The band of the O-H stretch of OH bonded to Hf (the 3rd highest in wavenumber of 3 such; one mode per cell) at the reacting site before the step Hf-O-H* + SiH(NMe2)3 → Hf-O-SiH(NMe2)2* + HNMe2 (earlier: HfCl4 binds at O-H and loses Cl as HCl, then H2O replaces the grafted group's Cl with OH, releasing HCl (three times)) on hydroxylated (101) face of α-cristobalite SiO2 with 4.9 OH nm⁻² present as single silanols (cell area 1.6 nm²) was studied in PBEsol, where its mean bond distance of the stretching bonds equals 0.973 Å.
Fe dopant on the Si lattice site at the Shockley partial with 90° between its line and Burgers vector in Si (Fd-3m, No. 227) (Burgers vector 1/6⟨112⟩, line along ⟨110⟩, glide plane (111), core structure: glide set, with the single-period reconstruction, one defect per 15.4 Å of line) was studied in r2SCAN (remark: not checked against measurements), where its ε(0/-1) − E_VBM,bulk at the core equals 0.47 eV, its charge transition level ε(+1/0) in the bulk, relative to the VBM equals 0.07 eV and its charge transition level ε(0/-1) in the bulk, relative to the VBM equals 0.34 eV.